Crystal, Method, Remark, Trap level Et − Ev (2+/0) [eV], Trap depth Ec − Et (2+/0) [eV], ε(+2/0) vs. vacuum [eV]
Zn on Sn's site in free-standing monolayer SnSe (puckered), r2SCAN+rVV10+SOC, an unsure charge correction; such values missed their lab check, -0.39, 1.69, -5.03